DFT results

Formula & Space group & Method & Result \\
\hline
β-lithium vanadyl arsenate & - & r2SCAN+U & hole mass (along b) 5.0 m_e \\
W$_2$EuTlO$_8$ & C2/c, #15 & r²SCAN & hole mass (along b) 2.0 m_e; hole mass (at 4° from a) 2.1 m_e; hole mass (at 4° from the normal to the ab plane) 2.6 m_e \\
ammonium trifluoroberyllate & P2$_1$/c, #14 & r2SCAN+rVV10 & hole mass (at 3° from a) 6.1 m_e; hole mass (along b) 28 m_e; hole mass (at 3° from the normal to the ab plane) 43 m_e \\
GaNi$_2$Hf$_2$Sb & I-42d, #122 & r²SCAN & hole mass (in the ab plane) 0.84 m_e; hole mass (along c) 0.87 m_e \\